Simulation summary

Compound & Space group & Theory & Remark & Excess enthalpy over a mechanical mixture of Cm W2Mo2SeTe7 and Cm W2Mo2STe7 [meV atom⁻¹] \\
\hline
triclinic Mo4W4SeSTe14 & P1 & MACE-MPA-0 (machine-learned potential) & doubtful: it includes the strain energy of another functional's geometry & 0.163 \\